Simulation summary

When Pd$_{2}$Sc$_{7}$Te$_{2}$ (Imm2) is calculated with GGA-PBEsol, the density of states N(E) averaged over approximately E$_{F}$ ± 0.4 eV is 0.988 states/eV per atom.
When Fe$_{3}$Pb$_{4}$ (C2/m) is calculated with PET-OMat-S (machine-learned potential), the volume per atom is 21.5 Å3/atom.
When C$_{14}$H$_{12}$F$_{4}$At$_{2}$N$_{2}$ (P2$_{1}$/c) is calculated with HSE06+D3 (remark: doubtful: two programs disagree under rVV10), the effective mass of electrons is 2.34 m₀.
When Zr3CoBi (P21/m) is calculated with r²SCAN, the density of states N(E) averaged over approximately E$_{F}$ ± 0.2 eV is 0.785 states/eV per atom.
When Al$_{4}$Pd$_{5}$Y (P4/mmm) (+0.75% strain applied along the [100] axis) is calculated with r²SCAN+SOC, the volume per atom is 15.5 Å3/atom.
We ran DFT-LDA on Fe$_{2}$Hf$_{3}$Ni (I4/mmm) (I4/mmm atomic arrangement with 56% mixed pairs) and found that its computed band gap is 0.00 eV.
We ran HSE12s on AgGdMg$_{2}$ (I4/mmm) and found that its density of states N(E) averaged over approximately E$_{F}$ ± 0.4 eV is 0.443 states/eV per atom and its largest on-site spin moment is 7.439 Bohr magnetons.
We ran vdW-DF on NaZn2AlSe4 (I-42m) (remark: doubtful) and found that its hole eff. mass (directional harmonic avg.) is 0.401 m₀.
We ran r²SCAN on Cl$_{6}$CsIrMg (P312) and found that its volume per atom is 30.1 Å3/atom.
We ran r²SCAN+D3(BJ) on HfSe$_{6}$TiZr (Cm) (+2% strain applied along the [100] axis) and found that its strain energy per atom is 3.295 meV per atom and its stress along the uniaxial loading direction (positive for tension) is 2.252 GPa.
When GaMg$_{2}$O$_{6}$V (R3) is calculated with HSE, the computed band gap is 3.41 eV.
When CdSr2PtO5 (Immm) is calculated with LAK, the computed lowest direct bandgap is 1.214 eV.